## copper germanium sulphide in No. 8
rev-vdW-DF2 results
density of states within about 0.4 eV of the Fermi level: 0.132 states/eV per atom

## Sc3Si2 in P4/mbm, As substituting for Si, 1 in 12
r²SCAN results
density of states within about 0.4 eV of the Fermi level: 0.793 states/eV per atom